Calculated properties

## HfB$_2$ [P6/mmm], using the TiB$_2$ cell parameters
PW91 results
calculated band gap: 0.00 eV
expt.: unstrained HfB2 (phase not stated): band gap 0 eV (metallic, no gap)

## ordered Cd$_{0.5}$Hg$_{0.5}$Se [P3m1]
PBEsol results
shear modulus (Hill average): 14.03 GPa
Young's modulus (Hill average): 38.59 GPa
elastic constant C11: 71.57 GPa
elastic constant C12: 45.22 GPa
elastic constant C13: 37.13 GPa
elastic constant C33: 81.42 GPa